Simulation summary

We ran GGA-PBEsol on cubic HgLiRbKF6 (F-43m) (remark: doubtful: the cell and its end members may not have kept one structure) and found that its formation energy referenced to the Fm-3m phases of Rb2LiHgF6 and K2LiHgF6 is 1.020 meV per atom.